Simulation summary

A sheet of Zr4Se3Te5 [Pm, #6] (thickness 1 layer) was studied in r2SCAN+D3(BJ), where its formation energy equals -1.15 eV per atom.
Within r2SCAN, a La atom occupying a Ba lattice site (La_Ba) in BaPtZn [P63/mmc, #194] (1 in every 8 substituted) is found to have a substitution energy of -0.31 eV.